First-principles data

Formula & Case & Method & Remark & Result \\
\hline
the reaction BO* → B* + O* on Si-terminated TaSi2(10-12) & - & harmonic transition-state theory on rev-vdW-DF2 & this method missed its lab check on barriers; the surface itself rearranges & log10 of the reverse rate constant in s⁻¹ at 300 °C, per site at unit coverages 1.1 \\
reaction Mo(PhEt)2* + O* → Mo(cyclo[C(CHCH3)CHCHCHCHCH])(PhEt)* + OH* on Mo(321) & PhEt: ethylbenzene & harmonic transition-state theory on r2SCAN+rVV10//rev-vdW-DF2 & the same calculation in rev-vdW-DF2 missed its lab check on barriers; close to its periodic image, so may depend on the cell's size; the barrier may be too low, as DFT didn't follow the whole path & log10 of the reverse rate constant in s⁻¹ at 300 °C, per site at unit coverages 0.6 \\
the reaction CH3C(CH)NC* → CH3CCH* + CN* on Ni/Si-terminated NiSi(111) & - & harmonic transition-state theory on rev-vdW-DF2 & this method missed its lab check on barriers & log10 of the reverse rate constant in s⁻¹ at 300 °C, per site at unit coverages 1.6 \\
the reaction PO* → O* + P* on Ni-terminated δ-Ni2Si(100) (axes b < a < c) & - & harmonic transition-state theory on RPBE//rev-vdW-DF2 & the surface itself rearranges & log10 of the reverse rate constant in s⁻¹ at 300 °C, per site at unit coverages 5.0 \\
reaction Al(CH2CHCH2)(N(CH3)2)2* → Al(N(CH3)2)2* + CH2CHCH2* on Al/Co-terminated CoAl(110) & - & harmonic transition-state theory on RPBE//rev-vdW-DF2 & - & log10 of the reverse rate constant in s⁻¹ at 300 °C, per site at unit coverages 5.1; base-10 logarithm of the reactive sticking coefficient at 300 °C -2.4 \\
elementary step SiBr$_3$Cl* → SiBr$_2$Cl* + Br* over the silicon-terminated (021) facet of C49-phase TiSi$_2$ (axis convention a < c < b) & - & harmonic transition-state theory on RPBE//rev-vdW-DF2 & DFT didn't follow the whole path & log10 of the reverse rate constant in s⁻¹ at 300 °C, per site at unit coverages -2.1; base-10 logarithm of the reactive sticking coefficient at 300 °C -14.5 \\
MoO$_2$I$_2$* → MoO$_2$I* + I* on the Si-terminated (10$\bar{1}$1) surface of hexagonal MoSi$_2$ & - & harmonic transition-state theory on RPBE//rev-vdW-DF2 & the surface itself rearranges; it probably has a faster way to split & log10 of the reverse rate constant in s⁻¹ at 300 °C, per site at unit coverages 7.8 \\
Ti(HI)NI$_2$* dissociation into TiNI$_2$* and HI* on the N/Ti-terminated TiN(100) surface & - & harmonic transition-state theory on rev-vdW-DF2 & this method missed its lab check on barriers & log10 of the reverse rate constant in s⁻¹ at 300 °C, per site at unit coverages 11.0 \\
the reaction SiClF3* → SiClF2* + F* on Co/Si-terminated CoSi(100) & - & harmonic transition-state theory on RPBE//rev-vdW-DF2 & only an estimate, as no saddle converged & log10 of the reverse rate constant in s⁻¹ at 300 °C, per site at unit coverages 0.2; base-10 logarithm of the reactive sticking coefficient at 300 °C -13.6 \\
the reaction PO* → O* + P* on Si-terminated PtSi(011) (axes b < a < c) & - & harmonic transition-state theory on rev-vdW-DF2 & this method missed its lab check on barriers; the surface itself rearranges & log10 of the reverse rate constant in s⁻¹ at 300 °C, per site at unit coverages 9.8 \\
reaction Ir(EtCp)(chd)* → Ir(cyclo[CH2CHCHCHCHCH])(EtCp)* + H* on Ir(111) & chd: 1,3-cyclohexadiene & harmonic transition-state theory on RPBE//rev-vdW-DF2 & - & log10 of the reverse rate constant in s⁻¹ at 300 °C, per site at unit coverages -0.3; base-10 logarithm of the reactive sticking coefficient at 300 °C -10.5 \\
decomposition of the BO adsorbate to B and O adatoms on silicon-terminated tetragonal WSi$_2$(112) & - & harmonic transition-state theory on r2SCAN+rVV10//rev-vdW-DF2 & the same calculation in rev-vdW-DF2 missed its lab check on barriers; an adsorbed atom has sunk below the surface; the surface itself rearranges; a lower path, on which other bonds change too, may exist; the barrier may be too low, as DFT didn't follow the whole path & log10 of the reverse rate constant in s⁻¹ at 300 °C, per site at unit coverages 0.0 \\
the reaction HCOOH* → HCO* + OH* on Ru(0001) precovered with 1.9 (EtCp) per nm² & 1.59 nm² cell & harmonic transition-state theory on RPBE//rev-vdW-DF2 & an adsorbed state may be short-lived & log10 of the reverse rate constant in s⁻¹ at 300 °C, per site at unit coverages 9.5 \\
reaction Ta(CH$_3$)$_3$Cl$_2$* + AlI$_2$* → Ta(CH$_3$)$_3$Cl* + AlClI$_2$* on the Al-terminated Al$_3$Ta(110) surface & - & harmonic transition-state theory on optB88-vdW//rev-vdW-DF2 & the same calculation in rev-vdW-DF2 missed its lab check on barriers; only an estimate, as no saddle converged & log10 of the reverse rate constant in s⁻¹ at 300 °C, per site at unit coverages -3.8 \\
reaction Zr(N(CH3)2)4* → Zr(N(CH3)2)3* + N(CH3)2* on Si-terminated ZrSi2(021) (axes c < a < b) & - & harmonic transition-state theory on RPBE//rev-vdW-DF2 & - & log10 of the reverse rate constant in s⁻¹ at 300 °C, per site at unit coverages 3.1; base-10 logarithm of the reactive sticking coefficient at 300 °C -15.3 \\
Al(CH$_3$)$_3$* dissociation to Al(CH$_3$)$_2$* and CH$_3$* on Al–Sc-terminated Al$_3$Sc(111) with an adlayer of 16.4 Al atoms nm⁻² & periodic surface cell of 1.16 square nanometres & harmonic transition-state theory on optB88-vdW//rev-vdW-DF2 & the same calculation in rev-vdW-DF2 missed its lab check on clean surfaces' barriers; the surface itself rearranges; the layer rearranges into a lower form than its reference; an adsorbed state may be short-lived; only an estimate, as no saddle converged & log10 of the reverse rate constant in s⁻¹ at 300 °C, per site at unit coverages 9.1 \\
the reaction Mo((CH3)3CN)2(N(CH3)2)2(NH)* → Mo((CH3)3CN)2(N(CH3)2)(NH)* + N(CH3)2* on Mo/N-terminated β-Mo2N(001) & - & harmonic transition-state theory on RPBE//rev-vdW-DF2 & the program warned about an electronic state & log10 of the reverse rate constant in s⁻¹ at 300 °C, per site at unit coverages -6.6 \\
the reaction AlF2I* → AlFI* + F* on Al/Ir-terminated IrAl(110) & - & harmonic transition-state theory on optB88-vdW//rev-vdW-DF2 & the same calculation in rev-vdW-DF2 missed its lab check on barriers & log10 of the reverse rate constant in s⁻¹ at 300 °C, per site at unit coverages 10.9; base-10 logarithm of the reactive sticking coefficient at 300 °C 0.0 \\
cleavage of fluorine from surface-bound CH$_3$F, with CH$_3$ and F both staying adsorbed, on NbSi$_2$(10$\bar{1}$2) terminated by silicon & - & harmonic transition-state theory on RPBE//rev-vdW-DF2 & a structure isn't fully relaxed & log10 of the reverse rate constant in s⁻¹ at 300 °C, per site at unit coverages -9.2; base-10 logarithm of the reactive sticking coefficient at 300 °C -9.5 \\
the reaction Al(CH3)3* + CuCl* → Al(CH3)3Cl* + Cu* on Al-terminated θ-CuAl2(001) & - & harmonic transition-state theory on optB88-vdW//rev-vdW-DF2 & the same calculation in rev-vdW-DF2 missed its lab check on barriers; the surface itself rearranges & log10 of the reverse rate constant in s⁻¹ at 300 °C, per site at unit coverages 9.4 \\
the reaction Al(CH3)3* → Al(CH3)2* + CH3* on Al/Ni-terminated NiAl(110) precovered with 12.8 Al per nm² & 0.94 nm² cell & harmonic transition-state theory on r2SCAN+rVV10//rev-vdW-DF2 & the same calculation in rev-vdW-DF2 missed its lab check on clean surfaces' barriers; an adsorbed state may be short-lived; the surface itself rearranges; no saddle, as the path falls straight to the products; may be too fast, as any rise to the separated fragments isn't counted; a reactant or product has no intact minimum & log10 of the reverse rate constant in s⁻¹ at 300 °C, per site at unit coverages 11.0 \\
the reaction Al(CH3)3* + RhF6* → Al(CH3)3F* + RhF5* on Rh(111) & - & harmonic transition-state theory on RPBE//rev-vdW-DF2 & a bond is so stretched that an adsorbate may be little more than its pieces; a pose with a barely broken bond is lower; only an estimate, as no saddle converged; further bonds break past the saddle & log10 of the reverse rate constant in s⁻¹ at 300 °C, per site at unit coverages -1.0 \\
Br-transfer step from adsorbed AlBr$_2$ to the W(110) surface, AlBr$_2$* → AlBr* + Br* & - & harmonic transition-state theory on RPBE//rev-vdW-DF2 & the barrier may be far too high, as the path may not begin at the reactant's lowest pose; the path may not begin at the reactant's pose; the saddle is mainly another motion than the bond's breaking & log10 of the reverse rate constant in s⁻¹ at 300 °C, per site at unit coverages 3.6 \\
H-transfer step from adsorbed SiH(CH$_3$)$_2$ to the Ni(111) surface, SiH(CH$_3$)$_2$* → Si(CH$_3$)$_2$* + H* & - & harmonic transition-state theory on rev-vdW-DF2 & this method missed its lab check on barriers & log10 of the reverse rate constant in s⁻¹ at 300 °C, per site at unit coverages 11.0 \\